According to PET-OMat-S (machine-learned potential), TaTiW5Mo (R3m) has a formation energy of -0.07 eV per atom.
At the MS2 level, TaAlCSi (R3m) (remark: doubtful: it includes the strain energy of another functional's geometry) shows a formation energy of -0.15 eV per atom.
At the DFT (PBE) level, orthorhombic ordered W0.25Mo0.75Te2 (Pmm2) (remark: doubtful: it includes the strain energy of another functional's geometry) shows a formation energy of -0.23 eV per atom.
At the LAK level, rhombohedral ordered Sn0.4Ge0.2Si0.4 (R3m) (remark: doubtful: it includes the strain energy of another functional's geometry) shows a formation energy of 0.18 eV per atom.
According to r²SCAN+rVV10, cubic gold dioxide (AuO2) (Fd-3m) (remark: doubtful: it includes the strain energy of another functional's geometry) has a formation energy of 0.32 eV per atom.
At the DFT (r2SCAN) level, ThAl (Cmcm) shows a formation energy of -0.37 eV per atom.
At the rev-vdW-DF2 level, tetragonal O3Sn2Zn (P4mm) shows a formation energy of -1.33 eV per atom.
According to LAK, monoclinic ordered WS1.25Se0.75 (Cm) (Cm order with 55% unlike pairs) (remark: doubtful: it includes the strain energy of another functional's geometry) has a formation energy of -0.71 eV per atom.
When MnS2 (hauerite, Pa-3) is measured, the formation enthalpy is -223.8 kJ/mol (298 K). According to PET-OMat-S (machine-learned potential), orthorhombic manganese disulfide (MnS2) (Pnnm) (remark: not the ground state; doubtful: it includes the strain energy of another functional's geometry) has a formation energy of -0.53 eV per atom.
According to AM05, tetragonal InO6PSr2 (P4/mmm) (remark: doubtful: it includes the strain energy of another functional's geometry) has a formation energy of -2.14 eV per atom.
At the PET-OMat-S (machine-learned potential) level, TiTaSi4 (Amm2) shows a formation energy of -0.43 eV per atom.
At the DFT (PBE) level, tetragonal AlC2CdLu (P-4m2) shows a formation energy of 0.42 eV per atom.